First-principles data

r²SCAN predicts that an O atom (bonded to 3 In; 3.35 Å from the defect) at interstitial H (charge -1; as a hydroxyl; nearest metals Zn at 2.5 Å, In at 2.7 Å, In at 2.7 Å, Ga at 2.9 Å and Ga at 3.6 Å) in low-density non-crystalline InGaZnO4 (mass density 4.75 g/cm³) (remark: such values missed their lab check; a learned potential made the glass; it may ionize in a larger cell; metals trap two of the electrons, and in HSE06 such forms are almost never as stable as charge +1) has a NQCC C_Q for ¹⁷O of 5.68 MHz and an asymmetry parameter η of the electric field gradient tensor of 0.26.